compound  symmetry  system  measured  theory  CBM depth below vacuum [eV]
6H-ZnS  P63mc  (10-10) surface, 11.1 Å film  ZnS (phase not stated): electron affinity = 3.9 eV (300 K)  PBE  4.20
cadmium(II) chloride (CdCl2)  -  indium on the cadmium site in a sheet, 14.3% In-doped  -  HSE06@PBE  4.74
2H-carborundum  -  (10-10)-oriented surface, H-passivated thin film, t = 13.3 Å  -  rev-vdW-DF2  2.39
tiemannite (mercuric selenide)  -  (110)-oriented surface, thickness t = 8.9 Å  -  PBE  4.77